DFT results

InGaZnO₄ in the amorphous state, O atom (bonded to 3 In, 1 Ga and 1 Zn; 2.75 Å from the defect) at interstitial H (charge -1; as a hydroxyl; nearest metals Zn at 2.5 Å, Zn at 2.6 Å, In at 2.6 Å, In at 2.8 Å and Ga at 2.9 Å) by DFT-r2SCAN (remark: such values missed their lab check; a learned potential made the glass; metals trap two of the electrons, and in HSE06 such forms are almost never as stable as charge +1; includes a lasting rearrangement of the glass; the sign means little, as η is near 1) → C_Q (e²qQ/h) of ¹⁷O -1.86 MHz, EFG asymmetry parameter η 0.90